Computed values

We ran r2SCAN meta-GGA on the point defect H_C in cubic diamond (C) (defect charge +1, H relaxes away from the ideal site) and found that its shortest H–C distance among the neighbors of H and of its initial site is 1.05 Å, its longitudinal spring constant between hydrogen and its nearest carbon atom among the neighbors of its relaxed and initial positions is 35.3 eV/Å², its H–C distance for the 2nd to 4th nearest C atoms among the neighbors of H and of its initial site is 2.00 Å and its stretching constant k(H–C) for the 2nd–4th nearest C among atoms neighboring H or its starting site is 1.2 eV/Å².